(10-11) CdCl2-type nickel iodide surface (R-3m), outermost layer I, subsurface Ni by r2SCAN+U+rVV10 => filled surface states above valence top 0.34 eV, tensile surface stress averaged over directions 0.5 N/m